DFT results

- FrCu3S2 [P-3m1]: BLYP+D4+SOC ΔHf -0.52 eV atom⁻¹
- TiWCrC3 [P3m1]: N12 ΔHf -0.24 eV atom⁻¹
- Hf4BN [Cmmm]: rev-vdW-DF2 (remark: doubtful: it includes the strain energy of another functional's geometry) ΔHf -0.83 eV atom⁻¹
- GaB2NP2 [P3m1]: rSCAN ΔHf -0.53 eV atom⁻¹
- Li5H4F [C2/m]: RPA@r²SCAN ΔHf -1.01 eV atom⁻¹
- Y4ScInN6 [Pm]: r²SCAN+D3(BJ) (remark: doubtful: it includes the strain energy of another functional's geometry) ΔHf -1.70 eV atom⁻¹
- TaNbTiN3 [Amm2]: r²SCAN ΔHf -1.40 eV atom⁻¹
- Sr2SnS4 [P2_1/m]: PET-MAD-S 1.6 (machine-learned potential) ΔHf -1.63 eV atom⁻¹
- LiRhSe2 [R3m]: PET-MAD-S 1.6+D3(BJ) (machine-learned potential) ΔHf -0.82 eV atom⁻¹
- Ga6AsSb5 [Pmm2]: rev-vdW-DF2 (remark: doubtful: it includes the strain energy of another functional's geometry) ΔHf -0.14 eV atom⁻¹
- La2Ni3PdAs4 [C222]: optB88-vdW (remark: doubtful: it includes the strain energy of another functional's geometry) ΔHf -0.76 eV atom⁻¹
- La2In3Sn [Cm]: PET-OMAD-S (machine-learned potential) ΔHf -0.57 eV atom⁻¹
- Zn2SbTe [Amm2]: GGA-PBEsol ΔHf -0.02 eV atom⁻¹
- Sc2Ni2Zn [Immm]: WC (remark: doubtful: it includes the strain energy of another functional's geometry) ΔHf -0.51 eV atom⁻¹
- Hf3SSe2Te3 [P3m1]: optB86b-vdW (remark: doubtful: it includes the strain energy of another functional's geometry) ΔHf -1.14 eV atom⁻¹
- Ag2HgSnS2Te2 [Fmm2]: DFT-LDA ΔHf -0.16 eV atom⁻¹